DFT results

Compound & Space group & Method & Calculated band gap [eV] \\
\hline
Na2 O4 Pb1 Ti1 & P4/nmm & DFT (r2SCAN) & 3.4 \\
Br1 Lu1 O1 & P4/nmm & DD-r2SCANH with spin-orbit coupling & 6.4 \\
In1 Sn1 Te4 Tl1 & I$\bar{4}$ & hybrid DFT (HSE06) & 1.6 \\
CaBe2Ge2-type LaNi$_2$As$_2$ & - & DFT (r2SCAN) & 0.0 \\